Calculated properties

formula, symmetry, case, functional, remark, base-10 logarithm of the solid solubility of nitrogen at 100 °C in atoms per matrix atom, base-10 logarithm of the solid solubility of nitrogen at 400 °C in atoms per matrix atom, base-10 logarithm of the solid solubility of nitrogen at 800 °C in atoms per matrix atom
gold (Au), Fm-3m, "N–vacancy complex, exposed to NH3 and H2 at 1 bar each, equilibrium vacancy population, compound formation suppressed", DFT-r2SCAN, not checked against measurements, -62.8, -33.7, -20.0
osmium (Os), P6_3/mmc, "N–vacancy complex, exposed to NH3 and H2 at 1 bar each, equilibrium vacancy population, compound formation suppressed", r²SCAN+rVV10 on rescaled r²SCAN geometries, not checked against measurements, -67.2, -36.5, -22.1